Computed values

Task: estimate the PBEsol result for AuTm (No. 63).
Answer: ΔEf -0.93 eV per atom